According to G0W0@ωB97X-D3(BJ)//ωB97X-D3(BJ), gaseous GaMe2(hfac) (name: (hexafluoroacetylacetonato)dimethylgallium) (remark: not checked against measurements) has a BE of occupied level 26 (levels counted from the highest, degeneracies grouped) of 26.0 eV, a BE of occupied level 27 (levels counted from the highest, degeneracies grouped) of 26.2 eV, a BE of occupied level 28 (levels counted from the highest, degeneracies grouped) of 33.2 eV and a BE of occupied level 29 (levels counted from the highest, degeneracies grouped) of 38.5 eV.

At the GGA-PBEsol level, a single manganese atom on the (0001) face of hafnium shows a nearest Hf neighbor distance in the transition-state geometry of the most favorable hop of 2.62 angstrom, a z_TS − z_top(clean) for the lowest-barrier hop of 1.97 angstrom and an absolute Hirshfeld spin moment of the adatom at the saddle point of the easiest hop of 3.78 μB.

At the r²SCAN level, an O atom (neighbours Ga at 1.85 Å (which has 4 O), In at 2.10 Å (6 O), In at 2.18 Å (3 O); 3.72 Å from the defect) at an O vacancy holding one H (charge 0; as H on metal; the missing O was bonded to 1 In, 1 Ga and 1 Zn; nearest metals In at 2.1 Å, Zn at 2.1 Å, Ga at 3.0 Å, Ga at 3.5 Å and Zn at 3.7 Å) in a-InGaZnO₄ (low density, 4.75 g/cc) (remark: a learned potential made the glass; this form is never the stable one in HSE06) shows a s-orbital spin population in the atom's PAW sphere of 0.008 electrons and a p-orbital spin population in the atom's PAW sphere of 0.052 electrons.

According to HISS, a Ni dopant on a Zn site in ZnO (total magnetic moment 3 μB for q = +1 and 2 μB for q = 0) (remark: this method missed its lab check) has a (0/1+) defect level above the top of the valence band of 1.14 eV and a (0/1+) defect level below the bottom of the conduction band of 2.32 eV. As measured, ZnO (P63mc) has a defect level below the conduction band of 0.036 eV (single crystal, for Ni, donor, Ni 7.0e17 cm-3, Hall effect vs temperature).

According to rev-vdW-DF2, (CH₃)₃CNH₂* on CH₂CHCHCH₂-precovered Ru(0001), 2.0 CH₂CHCHCH₂ nm⁻² (lateral cell area: 1.02 nm²) has a net charge of the adsorbed species by Bader analysis of 0.05 e, an adsorbate-induced work function change of -0.64 eV and a highest adsorbate normal-mode frequency (harmonic approximation) of 3328 cm-1.

According to harmonic transition-state theory on optB88-vdW//rev-vdW-DF2, the reaction Al(CH3)2Cl* → Al(CH3)2* + Cl* on Al-terminated Al3Ta(110) precovered with 8.6 C per nm² (1.4 nm² cell) (remark: the same calculation in rev-vdW-DF2 missed its lab check on clean surfaces' barriers; the surface itself rearranges; the layer rearranges into a higher form than its reference, and a lower one may exist; the layer rearranges into a lower form than its reference; the layer has a lower arrangement that the search missed; may include a further rebuilding of the surface; further bonds break past the saddle) has a log10(k_rev/s⁻¹) at 300 °C, per site at unit coverages of 4.1.

At the r²SCAN level, W substituting for Al at the coincidence interface of Al-terminated θ-CuAl2(001) with Ti(0001) (substituting for Al 3.4 Å from the interface plane, one solute atom per 1.08 nm², matched at 3:15 surface cells, rotated by 15°, Ti strained by 0.1% and -3.6%) (remark: not checked against measurements; an idealized interface, with no sites tried inside the Ti; the partner has distorted; the host has moments that may be an artifact; the interface was relaxed in a higher electronic state) shows an E_seg relative to a substitutional site in bulk CuAl₂ (negative if bound) of -0.21 eV.

According to r²SCAN, an O atom (bonded to 1 In and 2 Ga; 3.56 Å from the defect) at an O vacancy holding one H (charge +1; as H on metal; the missing O was bonded to 1 In, 1 Ga and 1 Zn; nearest metals Zn at 2.0 Å, Ga at 2.0 Å, In at 2.9 Å, Ga at 3.1 Å and Ga at 3.2 Å) in In-Ga-Zn oxide (amorphous, 1:2:1 metal atomic ratio) (remark: not checked against measurements; a learned potential made the glass; without the cell's charged background, about 0.2 eV higher per unit of positive charge; with the core hole its sign may differ) has an initial-state chemical shift of the O 1s binding energy from its mean in the defect-free film of 0.10 eV and a change in the atom's initial-state O 1s binding energy on introducing the defect of 0.09 eV.

At the r²SCAN+rVV10 level, RuCp2 adsorbed on Cu(100), with half a layer of Cl in fourfold hollows (c(2×2)) (coverage 0.99 per nm², intact) shows a net charge of the adsorbed species by Bader partitioning of 0.13 e and a work function shift upon adsorption of -0.70 eV.

At the RPBE on r²SCAN geometries level, W diffusing by the vacancy mechanism in NiSi₂ in Fm-3m, No. 225 (Ni-site substitutional–vacancy pair, vacancy also on the Ni site) (remark: not checked against measurements) shows an impurity–vacancy binding energy (positive if attractive) of 0.19 eV.

According to LC-ωPBE-D3(BJ)/SMD//B3LYP-D4 with no outer waters, the ligand exchange [RuO(OH)₄] + C₆H₈O₇ → [RuO₂(C₆H₆O₇)(H₂O)] + 2 H₂O in water (ligand, in any protonation state: citrate) (remark: not checked against measurements, and ωB97M-V/SMD's mean absolute error on binding constants is 9.3 log units) has a log K_eq at 25 °C of 4.3.

According to RPBE at r²SCAN's lattice, an In dopant on a Ga site paired with a B dopant on a Ga site in GaN (q = 0, point group C1) (remark: the defect has a further local mode, which wasn't calculated) has an average B–N bond length over 3 bonds to the defect B of 1.638 angstrom.